- MnAlW2O8 in Pc, no. 7: r²SCAN+U and HSE06 largest longitudinal e 0.73 C/m², largest longitudinal d 2.5 pC/N, largest shear d 4.8 pC/N, size of hydrostatic d 1.6 pC/N, largest longitudinal g 16.0 mV m/N, largest thickness coupling k2 0.8 %
- Ga2GeSe in I-42d: DFT-r2SCAN strongest Raman line 186 cm-1, strongest Raman line percent of area 45, strongest Raman line efficiency 10000 ×10⁻⁹ per cm per sr, total Raman efficiency 23000 ×10⁻⁹ per cm per sr, mean electronic permittivity 12.28